When NaGaBr<sub>4</sub> (space group Pnma) is calculated with r²SCAN+rVV10, the average electron effective mass is 0.55 m_0.
When LiVCoAl (space group F-43m) is calculated with r2SCAN meta-GGA, the average electron effective mass is 0.65 m_0.
When SrFeSbO<sub>5</sub> (space group C2/c) is calculated with r²SCAN+U, the average electron effective mass is 2.50 m_0.
When Sc<sub>4</sub>O<sub>4</sub>S<sub>3</sub> (space group Amm2) is calculated with r2SCAN meta-GGA, the average electron effective mass is 0.40 m_0.